DFT results

crystal, space group, method, result
AlTi4N3 MAX phase, -, r²SCAN, 3p-projected electron count per Al site in the occupied bands 2.3; barycentre of the filled part of the Al 3p band referenced to the Fermi energy -3.03 eV; 3d-projected electron count per Ti site in the occupied bands 2.6; barycentre of the filled part of the Ti 3d band referenced to the Fermi energy -3.24 eV; 2p-projected electron count per N site in the occupied bands 4.2; barycentre of the filled part of the N 2p band referenced to the Fermi energy -5.61 eV
orthorhombic Al6 Co1, Cmcm, r²SCAN, 3d-projected electron count per Co site in the occupied bands 8.1; barycentre of the filled part of the Co 3d band referenced to the Fermi energy -2.47 eV; 3p-projected electron count per Al site in the occupied bands 2.1; barycentre of the filled part of the Al 3p band referenced to the Fermi energy -4.70 eV
AcGeF7, P21/m, r²SCAN, 4p-projected electron count per Ge site in the occupied bands 0.7; normalized first moment of the occupied Ge 4p projected density of states about the VBM -3.79 eV; 2p-projected electron count per F site in the occupied bands 5.6; normalized first moment of the occupied F 2p projected density of states about the VBM -1.44 eV
orthorhombic Al1 B2 Mn1 V1, Amm2, r²SCAN, 2p-projected electron count per B site in the occupied bands 2.7; barycentre of the filled part of the B 2p band referenced to the Fermi energy -5.23 eV
tetragonal Ge3 Rh4 Ta1 Y2, P-4m2, r²SCAN, 4s-projected electron count per Ge site in the occupied bands 1.3; barycentre of the filled part of the Ge 4s band referenced to the Fermi energy -9.56 eV; 4p-projected electron count per Ge site in the occupied bands 2.9; barycentre of the filled part of the Ge 4p band referenced to the Fermi energy -3.70 eV
bilayer manganite Ca2LaMn2O7, -, r2SCAN+U, 2p-projected electron count per O site in the occupied bands 5.1; barycentre of the filled part of the O 2p band referenced to the Fermi energy -4.01 eV
orthorhombic Cl9 Rb3 Ti2, Cmc2_1, r2SCAN+U+rVV10, 4p-projected electron count per Rb site in the occupied bands 6.0; normalized first moment of the occupied Rb 4p projected density of states about the VBM -10.39 eV; 3d-projected electron count per Ti site in the occupied bands 2.4; 3p-projected electron count per Cl site in the occupied bands 5.5; normalized first moment of the occupied Cl 3p projected density of states about the VBM -3.28 eV
monoclinic Ge1 Nb2 Se6, C2/m, r2SCAN+rVV10, 4s-projected electron count per Ge site in the occupied bands 1.8; barycentre of the filled part of the Ge 4s band referenced to the Fermi energy -7.16 eV; 4p-projected electron count per Ge site in the occupied bands 2.2; 4d-projected electron count per Nb site in the occupied bands 4.0; 4p-projected electron count per Se site in the occupied bands 4.3; barycentre of the filled part of the Se 4p band referenced to the Fermi energy -3.09 eV
monoclinic C17H17NO2S, P2_1, r2SCAN+rVV10, 2p-projected electron count per C site in the occupied bands 2.8; normalized first moment of the occupied C 2p projected density of states about the VBM -4.85 eV; 1s-projected electron count per H site in the occupied bands 0.7; normalized first moment of the occupied H 1s projected density of states about the VBM -5.63 eV; 2p-projected electron count per O site in the occupied bands 4.7; normalized first moment of the occupied O 2p projected density of states about the VBM -3.56 eV
orthorhombic Ba2 In4 Ni1 Pd1, Amm2, r²SCAN, 5p-projected electron count per Ba site in the occupied bands 5.9; barycentre of the filled part of the Ba 5p band referenced to the Fermi energy -13.95 eV; 3d-projected electron count per Ni site in the occupied bands 9.0; barycentre of the filled part of the Ni 3d band referenced to the Fermi energy -1.43 eV; 4d-projected electron count per Pd site in the occupied bands 9.4; barycentre of the filled part of the Pd 4d band referenced to the Fermi energy -3.09 eV
CsRb2BiI6, R3, r2SCAN+rVV10, 6p-projected electron count per Bi site in the occupied bands 2.2; 5p-projected electron count per I site in the occupied bands 5.5; normalized first moment of the occupied I 5p projected density of states about the VBM -0.70 eV
orthorhombic Ba2 Fe1 O5 Sc1, Cmc2_1, r2SCAN+U, 5p-projected electron count per Ba site in the occupied bands 5.9; normalized first moment of the occupied Ba 5p projected density of states about the VBM -10.47 eV; 3d-projected electron count per Fe site in the occupied bands 5.8; normalized first moment of the occupied Fe 3d projected density of states about the VBM -4.82 eV; 3d-projected electron count per Sc site in the occupied bands 1.3; normalized first moment of the occupied Sc 3d projected density of states about the VBM -1.80 eV